{"compound": "Mg in place of Hf at the 180° domain wall on (100) in polar orthorhombic (Pca21) Hf0.5Zr0.5O2", "system": "with the tetragonal pattern reversed and the polar layers in register, cations ordered in planes that alternate along c, charge -2, defect at (0, 0, 0) of the non-polar parent's cell, one defect per 51 Å² of wall", "method": "r²SCAN+rVV10", "shortest Mg bond length at the most stable site at the domain wall [Å]": 2.03, "Bader partial charge of the magnesium atom at its most favorable site at the domain wall [e]": 1.77, "d_min(Mg) in the preferred domain [Å]": 2.05, "net Bader charge of Mg in the lower-energy domain [e]": 1.78}